compound; case; functional; remark; pseudocubic short-axis length [Å]; length of the middle pseudocubic axis [Å]; longest cell edge in the pseudocubic setting [Å]
orthorhombic Hf₀.₅Zr₀.₅O₂ (space group Pbca, antipolar); clamped to the polar phase's (001) plane at +3% biaxial strain, in its own lowest orientation, one quasi-random Hf16Zr16O64 cell; LDA; not checked against measurements; 4.841; 5.147; 5.354
vacancy-compensated Ga-doped Hf₀.₅Zr₀.₅O₂ in the antipolar Pbca structure, 6.25% Ga on cation sites, 1.56% V_O on O sites; clamped to the polar phase's (111) plane at +1% biaxial strain, in its own lowest orientation, one quasi-random Hf15Zr15Ga2O63 cell; PBEsol; not checked against measurements; 5.019; 5.079; 5.237
cerium-doped Hf₀.₂₅Zr₀.₇₅O₂, monoclinic P21/c polymorph, 3.12% cation-site doping; stress-free, one quasi-random Zr24Hf7CeO64 cell; PBEsol; -; 5.135; 5.213; 5.301
Ti-alloyed polar Pca2₁ HfO₂ with Ti on 6.25% of cation sites; clamped to the polar phase's (001) plane at -3% biaxial strain, in its own lowest orientation, one quasi-random Hf30Ti2O64 cell; LDA; not checked against measurements; 4.809; 5.015; 5.223
non-polar Pbcn phase of Hf₀.₅Zr₀.₅O₂ with 3.12% of the cations replaced by Mg and 1.56% of the O sites vacant for charge compensation; stress-free, one quasi-random Zr16Hf15MgO63 cell; r2SCAN; not checked against measurements; 4.953; 5.226; 5.712
antipolar orthorhombic (Pbca) ZrO2 with Ti on 6.25% of the cation sites; clamped to the polar phase's (001) plane at 0% biaxial strain, in its own lowest orientation, one quasi-random Zr30Ti2O64 cell; LDA; not checked against measurements; 4.968; 4.995; 5.201
antipolar orthorhombic (Pbca) Hf0.5Zr0.5O2 with Si on 9.38% of the cation sites; stress-free, one quasi-random Zr15Hf14Si3O64 cell; PBEsol; not checked against measurements; 4.982; 5.065; 5.177
Be-doped monoclinic HfO₂ (P21/c) with Be on 3.12% of cation sites and charge-compensating vacancies on 1.56% of O sites; clamped to the polar phase's (111) plane at +2% biaxial strain, in its own lowest orientation, one quasi-random Hf31BeO63 cell; PBEsol; not checked against measurements; 4.918; 5.101; 5.302